Simulation summary

a free-standing ZrO$_2$ slab (parent phase: non-polar orthorhombic Pbcn, orientation: (001), cation layers: 6) (H$_2$O adsorbed on both surfaces at 1 per 28 Å² each, indexed to lattice parameters 5.0, 5.6 and 5.2 Å) was studied in one-shot HSE06 on r²SCAN+rVV10 orbitals and geometries (remark: this method missed its lab check; the Pbcn crystal isn't quite a minimum; it may have no barrier to the lower form; sensitive to the arrangement of H; only metastable; the k-mesh can miss a band edge), where its IP (bulk VBM, average of both sides) equals 7.47 eV.
The reaction Mo(PhEt)2 → Mo(PhEt)* + PhEt* (Mo(PhEt)2 = bis(ethylbenzene)molybdenum) at a full inhibitor layer of pyridine (bound by pyridine → C5H4N* + ½ H2; 4.6 per nm²) on bare Mo(110) (1.54 nm² cell, gas at 10 Pa) was studied in transition-state theory on r²SCAN+rVV10 (remark: not checked against measurements; a structure isn't fully relaxed; a surface atom is drawn up, over an unknown barrier; from a constrained structure, not a true saddle; with estimated vibrations), where its log10 of the attempt frequency for reaction from the adsorbed state in s⁻¹ at 250 °C equals 13.7 and its lg(k/s⁻¹) for the reaction starting from the adsorbed state, 250 °C equals -53.9.
Within r²SCAN+rVV10, Sc- and Ta-codoped o-HfO$_2$ (Pca2₁), Sc at 12.5% and Ta at 12.5% of the cation sublattice (fully relaxed at zero stress, one Hf$_{24}$Sc$_4$Ta$_4$O$_{64}$ special quasirandom structure, uniform switching path that exchanges the polar and spacer layers) is found to have a mean anion displacement relative to the cations of 0.572 angstrom and an average dynamical charge per anion along the switching path of -1.95 e.
A pair made of substitutional aluminum on the silicon site and hydrogen at an interstitial site ($\mathrm{Al_{Si}}$–$\mathrm{H_{i}}$) in low quartz (SiO$_2$) (charge +1, spin 1/2, about C1 symmetry, nucleus: Al with 4 O at 1.66 to 1.83 Å, part of the defect, 1.76 Å from the atom with the most spin) was studied in r²SCAN on HSE06 geometries (remark: HSE06, which gave the structure, may spread the hole too far), where its ²⁷Al nuclear quadrupole coupling constant (NQCC) equals -14.0 MHz and its atomic spin population (Voronoi partitioning) equals -0.011 electrons.